Calculated properties

At the r2SCAN with spin-orbit coupling level, GeIn2Se [I-42d, no. 122] shows an energy separation between the valence-band maximum and the split-off band in r2SCAN of 0.242 eV, a VBM spin splitting (r2SCAN) of 4 meV, a r2SCAN spin splitting at the conduction band minimum of 0.000 meV, a coefficient of the k-linear term in the conduction-band-edge spin splitting calculated with r2SCAN of 0.81 eV Å and a relative weight of the Rashba component in the r2SCAN conduction-band-edge spin texture of 0.00 %.

At the r2SCAN with spin-orbit coupling level, defect chalcopyrite HgIn2Te4 [I-4] shows an energy separation between the valence-band maximum and the split-off band in r2SCAN of 0.802 eV, a VBM spin splitting (r2SCAN) of 0.000 meV, a linear spin-splitting coefficient at the valence band maximum (r2SCAN) of 0.17 eV Å, a Rashba-like share of the spin pattern at the top of the valence band (r2SCAN meta-GGA) of 0.00 % and a r2SCAN spin splitting at the conduction band minimum of 0.000 meV.